Computed values

| Compound | Space group | Functional | Refractive index in the long-wavelength limit | ε_∞ | Refractive index at 589 nm | Long-wavelength Δn | Optical anisotropy Δn (589 nm) | Abbe number |
|---|---|---|---|---|---|---|---|---|
| VRb₃O₃S | R3c, rhombohedral | r2SCAN+rVV10 shifted to the HSE06 gap | 1.79 | 3.20 | 1.84 | 0.054 | 0.080 | 23 |
| 12R-FeLiRb₂F₆ | - | r2SCAN+U shifted to the HSE06 gap | 1.50 | 2.24 | 1.51 | 0.005 | 0.006 | 62 |